When a vacancy of S in zinc-blende ZnS [F-43m] (in its lowest form at each charge) is calculated with DD-r2SCAN (remark: not checked against measurements), the relaxation volume (charge 0) is -18.9 Å³, the slope of the formation energy with tensile biaxial strain in the (001) plane (charge 0) is 76 meV/%, the slope of the formation energy with tensile strain under uniaxial stress along [110] (charge 0, minimum over orientations) is 18 meV/% and the slope of the formation energy with tensile strain under uniaxial stress along [110] (charge 0, maximum over orientations) is 60 meV/%.